[r²SCAN] Ag₃InP₂O₈ in C2/m: computed band gap = 1.77 eV
[r²SCAN+rVV10] V₄Ni₂O₉ in P3̄c1: bulk modulus = 219 GPa
[HSE] stannite Cu2ZnGeS4 in I-42m: computed least direct gap = 1.67 eV; vs experimental value: band gap = 2.25 eV (stannite, 300 K, direct)
[r²SCAN] NbLaN₂ in Pnma, (111) surface plane: surface energy = 1.50 J/m²
[HSE06 (on a learned potential's structures, which DFT didn't relax again where its forces were small, with any size correction from that potential's own relaxations, and in HSE06's lattice)] Mg₂AsN₃ in Cmc2₁: migration barrier for interstitial Cu along the easiest path, by HSE06 = 0.265 eV
[r²SCAN+rVV10] In₄CdAs₄S in R3m, (112̄0) surface plane: ionization energy = 5.23 eV
[r²SCAN] Cu₂PbSiS₄ in P3₂21: electrons' distance to the next band at their edge = 0.53 eV, holes' least distance to the next band, among the states near their edge = 0.00 eV, hole mass in the lightest direction = 0.96 mₑ, hole mass in the heaviest direction = 3.09 mₑ, distance from the holes' edge to the other spin's = 0.00 eV, holes' distance to the next band at their edge = 0.24 eV
[r²SCAN] ZrHf₃O in R3, (112̄3) surface plane: surface energy = 2.07 J/m²
[r²SCAN+rVV10] PtHf₅ in P4/mmm: volume = 20.6 Å³ per atom
[the study of doping limits (r²SCAN+rVV10, against HSE06's band edges)] Ga₃CuAs₂Te₂ in P4̄m2: n-type doping limit below the conduction-band bottom = 0.41 eV, p-type doping limit above the valence-band top = -0.41 eV
[r²SCAN] CdCu₂SiSeS₃ in Cm: density = 4.64 g/cm³, energy above competing phases = 14 meV/atom, cohesive energy = 3.70 eV/atom
[r²SCAN] RuMnAs₂ in P2₁/m, neutral Mn vacancy (VMn), Mn-rich chemical potentials: formation energy = 0.75 eV
[HSE] Ge₂Te₃ in C2/m: computed band gap = 1.15 eV
[HSE] LuNaTe₂ in R3̄m: volume = 30.8 Å³ per atom
[HSE] CdBiSe₂Br in Pnma: computed band gap = 2.20 eV
[r²SCAN] wolframite-type ScNbO4 in P2/c: elongation of the equilibrium shape = 1.22, flatness of the equilibrium shape = 1.2, share of the equilibrium shape on its main form of face = 23 %, mean surface energy of the equilibrium shape = 1.16 J/m², formation energy of a 5 nm particle = -3.252 eV per atom, sphericity of the equilibrium shape = 0.932
[HSE06+D3] Cd5SeS4 in R3m: formation energy = -0.73 eV per atom
[DD-RSH-CAM with spin-orbit coupling] NaLaMgTeO6 in P21/m: computed excess of the least direct gap over the band gap by DD-RSH-CAM = 0.01 eV
[r²SCAN] RuO₂ (ruthenium dioxide) in Pa3̄, (100) surface plane: work function = 5.21 eV; vs experimental value: RuO2 (P42/mnm): work function = 5 eV (approximate, electrode)
[r²SCAN+rVV10] Pb₃Na₂Br₈ in C2/m, (311̄) surface plane: surface energy = 0.19 J/m²
[r²SCAN+rVV10] wurtzite cadmium telluride in P6₃mc: magnetic moment = 0.00 μB per atom
[HSE] BTe in R3̄m: computed band gap = 2.02 eV
[r²SCAN+U] maricite sodium nickel phosphate: density = 3.99 g/cm³, energy above competing phases = -2 meV/atom
[r²SCAN] C49-titanium disilicide, (111) surface plane: work function = 4.32 eV; vs experimental value: TiSi2 (Fddd): work function = 3.95 eV
[the study of a defect (r²SCAN, against HSE06's band edges)] bixbyite indium oxide in Ia3̄, Be interstitial (Beᵢ): defect's formation energy in mid-gap, under the growth that favours it = -1.14 eV, interstitial's formation energy in mid-gap, from its element = -4.03 eV
[r²SCAN+rVV10] AgC4N3 in Ima2: computed band gap = 3.68 eV
[r²SCAN] MoSnO₄ in I4₁md: elongation of the equilibrium shape = 1.02, flatness of the equilibrium shape = 1, share of the equilibrium shape on its main form of face = 62 %, mean surface energy of the equilibrium shape = 0.865 J/m², formation energy of a 5 nm particle = -1.833 eV per atom
[HSEsol] CsNaTe in P4/nmm: computed band gap = 2.83 eV
[r²SCAN] Ti3MoIr2 in P-3m1, (01-12) surface: surface energy = 2.78 J/m²
[r²SCAN] Ni₂Hf₃Si₃ in Cmcm: density = 10.16 g/cm³, energy above competing phases = -1 meV/atom, cohesive energy = 6.20 eV/atom, states at Fermi level = 0.40 per eV per atom; vs experimental value: density = 9.97 g/cm³ (orthorhombic, X-ray density, X-ray diffraction)
[r²SCAN+rVV10] B2 ScRh in Pm-3m: computed band gap = 0.00 eV; vs experimental value: band gap = 0 eV (CsCl type, a metal, no gap)
[r²SCAN+rVV10] Ag₂C₆H₃O₄SBr·H₂O in P2₁/c: density = 3.40 g/cm³, energy above competing phases = 287 meV/atom, cohesive energy = 4.58 eV/atom